{"formula": "Ag3Al5", "sg": "P2/m", "case": "neutral Ag vacancy (next to 6 Ag and 6 Al), 32-atom cell", "xc": "r2SCAN", "near-Fermi-level density of states (DOS, window half-width ≈ 0.4 eV) [states/eV per atom]": 0.295}
{"formula": "AuSnSb2", "sg": "I-42d", "case": "In substituting for Sn, 1 in 8", "xc": "HSE06", "near-Fermi-level density of states (DOS, window half-width ≈ 0.4 eV) [states/eV per atom]": 0.405}
{"formula": "Ca4LaSe5", "sg": "I4/mmm, #139", "case": "neutral Ca-site vacancy (site 2 of 2), simulation box of 30 atoms", "xc": "vdW-DF3-opt2", "near-Fermi-level density of states (DOS, window half-width ≈ 0.4 eV) [states/eV per atom]": 0.093}
{"formula": "Ti3HfCN3", "sg": "Amm2, #38", "case": "neutral N-site vacancy (next to 1 Hf and 5 Ti), simulation box of 32 atoms", "xc": "r²SCAN+SOC", "near-Fermi-level density of states (DOS, window half-width ≈ 0.4 eV) [states/eV per atom]": 0.364}